Calculated properties

Q: What does DFT (PBEsol) give for As1 C2 Se1 Ti4 in P-6m2, no. 187?
A: The softest optical mode frequency at q = 0 (negative if unstable) is 129.3 cm^-1, the phonon contribution to the basal-plane electrical resistivity at 300 K is 30.25 uOhm cm, the phonon resistivity ρ_ph parallel to c at T = 300 K is 41.80 uOhm cm, the e-ph coupling constant is 0.336 and the electronic MFP λ_e (T = 300 K) is 6.401 nm.

Task: estimate the Hartree-Fock result for c-Zr3N4 in I-43d (+2% biaxial strain in the (001) plane, other dimensions held).
Answer: softest optical mode frequency at q = 0 (negative if unstable) 47.38 cm^-1